First-principles data

Q: What does PBEsol ΔSCF on HSE06 geometries give for a Si atom (bonded to 4 O at 1.59 to 1.61 Å; 6.1 Å into the amorphous SiO2 from the interface) in a stack of 1.5% biaxially compressed SiO₂/Si(001) (remark: atoms' shifts narrowly missed their lab check; one small model of the interface; the frozen core made Si's shifts 12% too large in test molecules; includes this model's interface dipole)?
A: The Si 2p XPS peak shift towards higher binding energy from the average position inside the elemental silicon is 3.78 eV, the Si 2p XPS shift (initial-state part, referenced to the average peak position inside the Si) is 1.36 eV and the ΔBE(Si 2p) from final-state screening (vs. silicon interior average) is 2.42 eV.